DFT results

When BaNi2In in R-3m is calculated with r2SCAN, the quadrupole coupling size (Ni) is 16.0 MHz, the highest NQR line (Ni) is 8.01 MHz, the field gradient Vzz (In) is 24.0 ×10²¹ V/m², the field gradient's asymmetry (In) is 0.00, the quadrupole coupling size (In) is 447 MHz and the highest NQR line (In) is 74.5 MHz.

We ran r2SCAN on MgCu3 in P63/mmc and found that its quadrupole coupling size (Cu) is 5.82 MHz and its highest NQR line (Cu) is 2.98 MHz.